DFT results

r²SCAN run on Co12Zn3InN3 [Amm2] finished: ρ = 8.57 g/cm^3, energy above the convex hull of competing phases = 62 meV/atom, atomisation energy per atom = 4.08 eV atom⁻¹, DOS(EF) = 0.34 per eV per atom
HSE run on Ti16Ge8O47Te [P1], ISPIN = 1 finished: ρ = 2.59 g/cm^3